First-principles data

Q: What does HSE06@PBE give for a free-standing 2D crystal of ordered In$_{0.5}$Ga$_{0.5}$Se$_{0.5}$Te$_{0.5}$ (space group Cm, No. 8) (2 layers)?
A: The calculated band gap is 1.23 eV.

Q: What does GGA-PBE give for the ferroelectric LiTaO$_{3}$ (11$\bar{2}$0) surface (space group R3c, No. 161) (10.3 Å film)?
A: The calculated band gap is 3.49 eV.
Experiment gives bulk LiTaO3 (R3c) a band gap of 4.6 eV.